Formula	System	Functional	Remark	La 3d binding-energy shift from the defect-free crystal in the initial-state approximation (average of 3 atoms 2.8 Å from the defect center) [eV]	La 3d binding-energy shift from the defect-free crystal in the initial-state approximation (average of 2 atoms 4.2 Å from the defect center) [eV]	Initial-state La 3d core-level binding energy shift relative to the pristine crystal for an atom 4.6 Å from the defect center [eV]
A-La₂O₃	complex formed by Hf at the La position and N at the O position, net charge 0, at the O lattice position having 4 La atoms 2.37 to 2.45 Å away	r2SCAN	such values missed their lab check, which had only other elements	-0.07	0.10	0.06